Simulation summary

## clean TiN(100), reaction Ru(tmm)(CO)3 → Ru(tmm)(CO)2* + CO* (Ru(tmm)(CO)3 = tricarbonyl(trimethylenemethane)ruthenium) at a full inhibitor layer of pivalic acid (bound by tBuCOOH → C5H9O2* + ½ H2; 3.9 per nm²), less one molecule per cell,, 10 Pa gas pressure, 1.78 nm² cell
transition-state theory on optB88-vdW//r²SCAN+rVV10 results
remark: not checked against measurements; from a constrained structure, not a true saddle; with estimated vibrations
Arrhenius activation energy E_a with the adsorbed state as initial state, T = 250 °C: 2.40 eV
log10[k(250 °C)/s⁻¹] for the adsorbed precursor state reacting: -11.8
log10(k_−1/s⁻¹) for the reverse step at 250 °C: 9.4
log10(r_fwd / s⁻¹) per site at 250 °C, reverse reaction neglected: -20.7